HfTa<sub>2</sub>C<sub>3</sub> in P-3m1 (uniaxial strain ∥ [1-100]: -1.5%, transverse dimensions constant) was studied in DFT-PBEsol, where its near-Fermi-level density of states (DOS, window half-width ≈ 0.2 eV) equals 0.274 states/eV per atom, its strain energy equals 4.905 meV/atom and its σ<sub>uniaxial</sub> (tensile > 0) equals -9.280 GPa.
AgZnAs in F-43m was studied in PBE+D3, where its near-Fermi-level density of states (DOS, window half-width ≈ 0.2 eV) equals 0.126 states/eV per atom.
PtPdNi2Ge4 in Pm was studied in DFT-PBE, where its near-Fermi-level density of states (DOS, window half-width ≈ 0.2 eV) equals 0.271 states/eV per atom.
GeSi3C4 in R3m (at 15 GPa) was studied in DFT-PBEsol (remark: doubtful: the k-mesh, or the interpolation on it, may be too coarse), where its near-Fermi-level density of states (DOS, window half-width ≈ 0.2 eV) equals 0.103 states/eV per atom.
MoC in P63/mmc was studied in DFT-PBE, where its near-Fermi-level density of states (DOS, window half-width ≈ 0.2 eV) equals 0.321 states/eV per atom.
PdPtSi<sub>2</sub> in Pmc2<sub>1</sub> was studied in DFT-PBE, where its near-Fermi-level density of states (DOS, window half-width ≈ 0.2 eV) equals 0.255 states/eV per atom.
Within DFT-PBEsol, ordered Zr<sub>0.5</sub>Ti<sub>0.5</sub>Si in Pmn2<sub>1</sub> (ε_[010] = -1.5%, uniaxial) (remark: doubtful: the average over energy may be far from the value at the Fermi level itself, and can even change the other way) is found to have a near-Fermi-level density of states (DOS, window half-width ≈ 0.2 eV) of 0.285 states/eV per atom.
Within optB88-vdW, ordered Hf<sub>0.25</sub>Ti<sub>0.75</sub>N in P4/mmm is found to have a near-Fermi-level density of states (DOS, window half-width ≈ 0.2 eV) of 0.415 states/eV per atom.
Within DFT (LDA), SnBi<sub>2</sub>P<sub>2</sub>I<sub>2</sub> in R3m is found to have a near-Fermi-level density of states (DOS, window half-width ≈ 0.2 eV) of 0.552 states/eV per atom.
ordered Hf<sub>0.25</sub>Zr<sub>0.75</sub> in P-6m2 was studied in DFT-PBE, where its near-Fermi-level density of states (DOS, window half-width ≈ 0.2 eV) equals 0.964 states/eV per atom and its mean Fermi velocity ⟨v<sub>F</sub>⟩ equals 3.091 10⁵ m/s.
FeRhPd<sub>2</sub> in Fm-3m was studied in DFT-PBEsol, where its near-Fermi-level density of states (DOS, window half-width ≈ 0.2 eV) equals 1.371 states/eV per atom, its mean Fermi velocity ⟨v<sub>F</sub>⟩ equals 2.537 10⁵ m/s, its spin polarisation near the Fermi level equals -5.50 % and its highest spin moment of any atom equals 3.089 μB.
Within DFT-PBEsol, ZrTiPd<sub>2</sub>Si<sub>4</sub> in Pm (+1.5% shear deformation between [010] and [001]) is found to have a near-Fermi-level density of states (DOS, window half-width ≈ 0.2 eV) of 0.416 states/eV per atom, a strain energy of 0.804 meV/atom and a shear stress of 1.139 GPa.